First-principles data

| compound | space group | functional | remark | alloy formation enthalpy from the C2/m parent compounds V2Al3 and V2Zn3 [meV/atom] |
|---|---|---|---|---|
| V2AlZn2 | P1, triclinic | GGA-PBEsol | doubtful: the cell and its end members may not have kept one structure | 21.7 |